Crystal & Case & Method & Remark & Result \\
\hline
reaction Ru(C6H6)(chd)* → Ru(cyclo[CH2CHCHCHCHCH])(C6H6)* + H* on Ru(10-15) precovered with 5.9 O per nm² & 1.69 nm² cell, chd: 1,3-cyclohexadiene & rev-vdW-DF2 & this method missed its lab check on clean surfaces' barriers; the barrier may be far too high, as the path may not begin at the reactant's lowest pose; the layer rearranges into a higher form than its reference, and a lower one may exist; the search may have missed a lower arrangement of the layer; the barrier may be too low, as DFT didn't follow the whole path & energy of the transition state relative to the gas-phase reactant -2.68 eV \\
MoO$_2$Br$_2$* dissociation to MoOBr$_2$* + O* on Si/Mo(321) with 5.4 Si atoms/nm² & 1.11 nm² surface supercell & RPBE//rev-vdW-DF2 & - & energy of the transition state relative to the gas-phase reactant -1.57 eV; energy of the transition state less that on the clean surface, both relative to the gas 2.62 eV \\